Simulation summary

O vacancy near the interface of monoclinic HfO₂(001) on amorphous SiO₂, interface 1, depth 2.0 Å into a-SiO₂, 2 silicon neighbors by HISS (remark: one site in one model; a nearby site is lower; a lower state of another sort isn't counted; the same calculation in HSE06 missed its lab check) -> (+2/0) charge transition level above the VBM of monoclinic HfO₂ 4.91 eV